Simulation summary

| Compound | Space group | Functional | Remark | Computed band gap [eV] |
|---|---|---|---|---|
| AuNp(PO₄)₂ | P-1, triclinic | r2SCAN | - | 0.6 |
| FrPrTe₂ | R-3m, rhombohedral | r2SCAN+rVV10 | 4f levels left out | 1.5 |